DFT results

We ran r2SCAN+U on CsBe2MoF8 (space group R-3) and found that its net magnetization is 0.2 μB per atom.